Simulation summary

Hf₂InN (P6₃/mmc), neutral Inᵢ defect, calculated in a cell of 32 atoms
functional: DFT (PBEsol)
electronic density of states near the Fermi level (within about 0.4 eV): 0.352 states/eV per atom

Zr₆MoAg (C2/m), (100) slab, t_film = 7.0 Å
functional: r2SCAN+SOC
remark: doubtful: it includes the strain energy of another functional's geometry
surface energy per unit area: 1.66 J/m^2

alpha-cristobalite GeO₂, Sb_Ge defect, site fraction 1/8
functional: r2SCAN meta-GGA
total spin magnetic moment of the cell: 1 μ_B
highest spin moment of any atom: 0.224 μ_B

LaCu2Zn4 (I4/mmm)
functional: HSEsol
electronic density of states near the Fermi level (within about 0.2 eV): 0.247 states/eV per atom

KH2MnPO5 (Pmn21), (100) surface, 11.3 Å film
functional: rSCAN
remark: not the ground state
magnetization M: 0.50 μ_B/atom

Ti₃Ta₂Ge₃ (P6₃/mcm)
functional: r2SCAN meta-GGA
electronic density of states near the Fermi level (within about 0.4 eV): 0.673 states/eV per atom

Mg₃Pd₂Ag₃ (P-62m), neutral V_Mg defect, calculated in a cell of 24 atoms
functional: r2SCAN+rVV10
electronic density of states near the Fermi level (within about 0.4 eV): 0.303 states/eV per atom

Ga₈P₃As₅ (Cm), neutral P_As defect (site 2 of 5), calculated in a cell of 32 atoms
functional: OFR2
calculated widest DOS gap near the Fermi level EF: 1.089 eV
calculated gap between the highest occupied and lowest unoccupied levels: 1.089 eV

Pb₂HgS₃ (C2/m)
functional: r2SCAN meta-GGA
electron band mass: 0.20 mₑ

TiTaMo₃ (Fmm2)
functional: PET-MAD-S 1.6 (machine-learned potential)
formation energy from the elements: -0.09 eV/atom

Au₃Ag₂ (P4/m), neutral V_Au defect (next to 8 Ag and 4 Au), in the gold-rich limit, using a cell of 30 atoms
functional: PET-OMAD-S (machine-learned potential)
formation enthalpy: 1.03 eV

TlCrC2O6 (R-3), neutral Cr interstitial, 30-atom cell, from the pure elements
functional: HSE06 hybrid DFT
formation enthalpy: 1.94 eV

ScNi₂Au (P4/mmm), neutral Sc_Au defect, calculated in a cell of 32 atoms
functional: r2SCAN meta-GGA
average outward breathing displacement of the defect's nearest neighbours: 0.036 Å
displacement d_max of the most displaced host atom: 0.102 Å

CdHgZnSe3 (Cm), (010) surface, 6.3 Å film
functional: optB86b-vdW
ionization potential: 5.64 eV

InGaTe (P3m1), (11-20) surface, 10.4 Å film
functional: TM
E_vac − EF: 3.93 eV

KAgInCl₆ (C2)
functional: r2SCAN+SOC
calculated Eg: 0.00 eV